A neutral hydrogen interstitial (H_i) in zinc-blende aluminum nitride (32-atom cell) was studied in HSE06 (remark: doubtful), where its net spin moment of the cell equals 0.000 μB and its largest spin moment on one atom equals 0.000 μB.

As substituting for Se in beta-InSe (space group P63/mmc) (1 in 16) was studied in r²SCAN+D3(BJ)-ATM (remark: doubtful), where its net spin moment of the cell equals 0.222 μB and its largest spin moment on one atom equals 0.047 μB.

Within PBE, B substituting for C in LiC (space group Immm) (under -1.5% of biaxial strain in the (100) plane, 1 in 16) is found to have a net spin moment of the cell of 1 μB.

A neutral boron vacancy (V_B) (site 2 of 2) in AlBN2 (space group P3m1, trigonal) (under -2% of biaxial strain in the (0001) plane (on the ordered crystal's own axes), 32-atom cell) was studied in r2SCAN, where its net spin moment of the cell equals 1 μB and its largest spin moment on one atom equals 0.322 μB.

Within r2SCAN, a neutral fluorine vacancy (V_F) in a sheet of SrBiTe2F (20-atom cell) (remark: doubtful: the moment doesn't fit the electron count, so bands are partly filled on this k-mesh) is found to have a net spin moment of the cell of 0.778 μB and a largest spin moment on one atom of 0.080 μB.

A neutral indium vacancy (V_In) in InGaO3 (space group R-3, rhombohedral) (40-atom cell) was studied in SCAN, where its net spin moment of the cell equals 3 μB and its largest spin moment on one atom equals 0.563 μB.

A zirconium atom occupying an aluminum lattice site (Zr_Al) (4-fold site) in theta-alumina (space group C2/m, monoclinic) (1 in 12) was studied in WC, where its net spin moment of the cell equals 1 μB and its largest spin moment on one atom equals 0.616 μB.

Within r2SCAN, a neutral H interstitial in NaLiC2 (space group C2) (24-atom cell) is found to have a net spin moment of the cell of 1 μB and a largest spin moment on one atom of 0.335 μB.

A neutral Y vacancy in YSc3O6 (space group R3) (40-atom cell) was studied in PBEsol, where its net spin moment of the cell equals 3 μB and its largest spin moment on one atom equals 0.435 μB.

Within LDA, a neutral F vacancy (1-fold site) in PbF4 (space group I4/mmm) (25-atom cell) is found to have a net spin moment of the cell of 0.926 μB and a largest spin moment on one atom of 0.241 μB.

Within PBE, N substituting for O (next to 2 Mg and 4 Zn) in Mg2ZnO3 (space group I4/mmm) (under +0.75% of biaxial strain in the (001) plane, 6.67% N) (remark: doubtful) is found to have a net spin moment of the cell of 0.986 μB.

Within PBE+D3(BJ), a tellurium atom occupying an arsenic lattice site (Te_As) (next to 3 Al and 1 Ga) in Ga2Al2PAs3 (space group P3m1, trigonal) (16.7% Te) (remark: doubtful: the moment doesn't fit the electron count, so bands are partly filled on this k-mesh) is found to have a net spin moment of the cell of 0.656 μB and a largest spin moment on one atom of 0.373 μB.

Within PBE, an aluminum atom occupying a germanium lattice site (Al_Ge) (site 1 of 2) in ordered Sn1.5Ge1.5N4 (space group C2, monoclinic) (1 in 6) is found to have a net spin moment of the cell of 1 μB and a largest spin moment on one atom of 0.146 μB.

A neutral cadmium vacancy (V_Cd) (next to 3 As, 3 Cd and 1 P) in MgCd2PAs (space group P3m1, trigonal) (30-atom cell) was studied in PBE0 (remark: doubtful), where its net spin moment of the cell equals 0.500 μB and its largest spin moment on one atom equals 0.075 μB.

A tantalum atom occupying a tungsten lattice site (Ta_W) in WMoSe3Te (space group P3m1, trigonal) (1 in 4) was studied in PBE+D3(BJ) (remark: doubtful: the moment doesn't fit the electron count, so bands are partly filled on this k-mesh), where its net spin moment of the cell equals 0.545 μB and its largest spin moment on one atom equals 0.076 μB.

A neutral chromium vacancy (V_Cr) in zincochromite (zinc chromite) (28-atom cell) was studied in PBE (remark: not the ground state), where its net spin moment of the cell equals 18 μB and its largest spin moment on one atom equals 3.015 μB.

A neutral magnesium vacancy (V_Mg) in ordered Mg0.75Zn0.25O (space group Pm-3m, cubic) (32-atom cell) was studied in mBJ (remark: doubtful), where its net spin moment of the cell equals 2 μB.

Within rSCAN, a neutral Ga vacancy (next to 1 As and 3 P) in Ga3Al2P4As (space group Imm2) (30-atom cell) (remark: doubtful: the moment doesn't fit the electron count, so bands are partly filled on this k-mesh) is found to have a net spin moment of the cell of 1.224 μB and a largest spin moment on one atom of 0.194 μB.

A phosphorus atom occupying an oxygen lattice site (P_O) in Bi2O2S (bismuth oxysulfide) (space group I4/mmm, tetragonal) (1 in 10) was studied in PBE (remark: doubtful), where its net spin moment of the cell equals 0.410 μB and its largest spin moment on one atom equals 0.066 μB.

Within mBJ, a neutral silicon vacancy (V_Si) (site 2 of 2) in ordered Sn0.25Si0.75O2 (space group Cmmm, orthorhombic) (24-atom cell) is found to have a net spin moment of the cell of 4 μB and a largest spin moment on one atom of 0.740 μB.

A neutral silicon vacancy (V_Si) in reidite (zirconium silicate) (24-atom cell) was studied in PBE, where its net spin moment of the cell equals 4 μB.

A neutral zinc vacancy (V_Zn) (next to 4 S) in ordered ZnS0.5Se0.5 (space group R3m, rhombohedral) (32-atom cell) was studied in r2SCAN (remark: doubtful: the moment doesn't fit the electron count, so bands are partly filled on this k-mesh), where its net spin moment of the cell equals 1.483 μB and its largest spin moment on one atom equals 0.182 μB.

Within LDA, a neutral cobalt vacancy (V_Co) in spinel cobalt chromite (28-atom cell) is found to have a net spin moment of the cell of 13 μB and a largest spin moment on one atom of 2.488 μB.

A neutral selenium-on-tungsten antisite (Se_W) in WMoSe2Te2 (space group P-6m2, hexagonal) (24-atom cell) was studied in rev-vdW-DF2 (remark: doubtful), where its net spin moment of the cell equals 0.285 μB and its largest spin moment on one atom equals 0.118 μB.

Within PBE, a zinc atom occupying a gold lattice site (Zn_Au) (site 2 of 2) in KAuCl4 (potassium tetrachloroaurate) (space group P21/c, monoclinic) (1 in 4) is found to have a net spin moment of the cell of 1.008 μB and a largest spin moment on one atom of 0.163 μB.

Within r2SCAN, an antimony atom occupying a selenium lattice site (Sb_Se) (13-fold site) in La4Se3O4 (space group Amm2, orthorhombic) (1 in 9) (remark: doubtful) is found to have a net spin moment of the cell of 0.333 μB and a largest spin moment on one atom of 0.063 μB.

A bismuth atom occupying a tellurium lattice site (Bi_Te) (site 3 of 4) in MoTe4Br (space group P-1, triclinic) (1 in 16) was studied in optB88-vdW (remark: doubtful), where its net spin moment of the cell equals 0.437 μB and its largest spin moment on one atom equals 0.153 μB.

Within PBEsol, Cd substituting for In (site 2 of 2) in In2BAlN4 (space group I-4) (1 in 10) (remark: doubtful: the moment doesn't fit the electron count, so bands are partly filled on this k-mesh) is found to have a net spin moment of the cell of 0.852 μB and a largest spin moment on one atom of 0.081 μB.

A phosphorus atom occupying an oxygen lattice site (P_O) (site 4 of 12) in ordered W0.25Mo0.75O3 (space group Pm, monoclinic) (2.08% P) was studied in LDA, where its net spin moment of the cell equals 1 μB and its largest spin moment on one atom equals 0.500 μB.

Within PBE+D3(BJ), a neutral zinc vacancy (V_Zn) (site 3 of 5) in CdZn5S6 (space group P3m1, trigonal) (48-atom cell) (remark: doubtful) is found to have a net spin moment of the cell of 0.409 μB and a largest spin moment on one atom of 0.056 μB.

Within revPBE+D3(BJ), a neutral gallium vacancy (V_Ga) in InGaAl2O6 (space group R3, rhombohedral) (40-atom cell) is found to have a net spin moment of the cell of 3 μB and a largest spin moment on one atom of 0.470 μB.

Within AM05, a neutral fluorine interstitial (F_i) in InAl2N3 (space group P3m1, trigonal) (36-atom cell) (remark: doubtful) is found to have a net spin moment of the cell of 0.016 μB and a largest spin moment on one atom of 0.004 μB.